Computed values

Task: estimate the r²SCAN result for Cd4S3Se [Cm].
Answer: formation energy -0.81 eV per atom

Task: estimate the rSCAN result for Pd2SSe [P-4m2, #115] (remark: doubtful: it includes the strain energy of another functional's geometry).
Answer: formation energy -0.39 eV per atom